crystal  symmetry  case  method  remark  result
Cu₃ZnAl₂  Immm, no. 71  -  r2SCAN  -  DOS near EF (about ±0.4 eV) 0.168 states/eV per atom
Sr2CdAsSb  Cmc21  -  PBEsol  -  average volume per atom 30.4 Å3/atom
AgInSeTe  R3m, no. 160  +1.2% biaxial strain in the (0001) plane  PBEsol  -  average volume per atom 30.6 Å3/atom
CuGe2As3  Cc  at 0.5 GPa  PBEsol  -  average volume per atom 21.8 Å3/atom
CaAu2Sn7  I4/mmm  -  PBEsol  -  average volume per atom 25.6 Å3/atom
K₂MnF₄  Fmmm, no. 69  -  LDA  -  electron band mass 0.54 m_e
ZnSnGePAs  P1, no. 1  -  PBEsol  -  DOS near EF (about ±0.2 eV) 0.035 states/eV per atom; G_VRH 35.88 GPa; polycrystalline Young's modulus (Hill) 90.92 GPa; ν (Hill average) 0.267; speed of sound (longitudinal, polycrystalline) 4.484 km/s; polycrystalline transverse sound velocity 2.529 km/s
Sn₃Pb₅O₈  Cm, no. 8  -  HSE06  -  average volume per atom 20.0 Å3/atom
Cu2AlGaSSe3  P1  -  PBEsol  doubtful  average ε∞ 9.454; mean long-wavelength refractive index 3.075
KH  Fm3̄m, no. 225  -  PBEsol  -  ν (Hill average) 0.199; speed of sound (longitudinal, polycrystalline) 4.433 km/s; polycrystalline transverse sound velocity 2.716 km/s; elastic Debye temperature θD 318.6 K
TiSSe  I2₁2₁2₁, no. 24  +2% uniaxial strain along [010]  PBEsol  -  maximum distance from Ti to its first-shell neighbors 2.387 angstrom; average transverse strain -0.306 %
Ti6In2N  P-3m1  at 3 GPa  r2SCAN  -  volumetric change -2.238 %